## ordered ZnSe₀.₂₅S₀.₇₅ [P4̄3m, No. 215], point defect Feᵢ, alloy with ordered site occupancies
r²SCAN results
remark: a lower state may be missing
on-site magnetic moment of Fe in the +1 charge state, integrated over the PAW sphere: 2.71 μB
on-site magnetic moment of Fe in the 0 charge state, integrated over the PAW sphere: 2.23 μB